First-principles data

A neutral Al vacancy defect (6-fold site) in theta-Al2O3 (supercell of 30 atoms, under oxygen-rich conditions) was studied in MACE-MPA-0 (machine-learned potential), where its formation energy equals 4.7 eV. Within DFT (r2SCAN), substitutional W on the Mo site (3-fold site) in rhombohedral Hf2Mo2C3 (R3m, #160) (substituted fraction x = 1/8) is found to have a density of states within about 0.4 eV of the Fermi level of 0.404 states/eV per atom. Within PBE+D3(BJ), a 2D slab of 2H-WSSe (2-layer) (remark: doubtful) is found to have an ionization energy of 4.3 eV. A neutral Co vacancy defect in CsCl-type CoAl (calculated in a cell of 32 atoms) was studied in DFT-PBE, where its spin polarisation near the Fermi level equals 2.05 % and its largest spin moment on one atom equals 0.116 μB. The (100) surface plane of Th2S3-type Ti2O3 (Pnma, #62) (film thickness 7.9 Å) was studied in LAK (remark: doubtful: it includes the strain energy of another functional's geometry), where its surface energy equals 1.9 J/m2. Within DFT-PBEsol, cubic ordered Al0.75Ga0.25P (P-43m, #215) is found to have a density of 2.796 g/cm³, a mean distance to the nearest neighbour of 2.365 Å, a lattice constant a of 5.463 Å, a mean distance from Ga to its 4 nearest neighbours of 2.364 Å and a mean distance from Al to its 4 nearest neighbours of 2.366 Å. The (100) surface plane of monoclinic ordered Ge0.25Si0.75 (C2/m, #12) (12.6 Å layer with hydrogen surface passivation) was studied in DFT (LDA), where its computed smallest direct gap equals 0.868 eV. Within vdW-DF-cx, cubic TiW (Pm-3m, #221) (remark: doubtful: it includes the strain energy of another functional's geometry) is found to have an energy of mixing from W and Ti in the Im-3m structure of 13.96 meV/atom.